Q: What does SCAN+rVV10 give for ZnAs2 in I4122?
A: The formation energy from the elements is -0.1 eV atom⁻¹.
In experiments on ZnAs2 (P21/c), the formation enthalpy is -41.8 kJ/mol (single crystal, 298.15 K).

Q: What does PBEsol give for ordered PbI$_{1.5}$Br$_{0.5}$ in P$\bar{3}$m1 (keeping the Ba$_{2}$I$_{3}$Br lattice) (remark: doubtful)?
A: The harmonic average of the effective mass of holes over crystal directions is 1.040 m_0.